Calculated properties

r²SCAN with HSE06 band edges predicts that the point defect Mg$_{\mathrm{Ga}}$ in La$_2$GaN$_3$ in C2/c (in equilibrium with the phases into which the crystal would decompose) (remark: further charges may be stable) has a formation energy with Fermi level at valence band top (charge +1) of 2.57 eV, a formation energy with Fermi level at valence band top (charge 0) of 1.68 eV and a formation energy with Fermi level at valence band top (charge -1) of 1.86 eV. r²SCAN with HSE06 band edges predicts that the point defect Sb$_{\mathrm{Sn}}$ in Cu$_6$Zn$_3$Sn$_3$Se$_4$S$_8$ in Cm (site 2a at 0.0 0 0.51, in the growth that favours it most) has a formation energy with Fermi level at valence band top (charge +1) of 0.39 eV, a formation energy with Fermi level at valence band top (charge 0) of 0.91 eV and a formation energy with Fermi level at valence band top (charge -1) of 1.84 eV.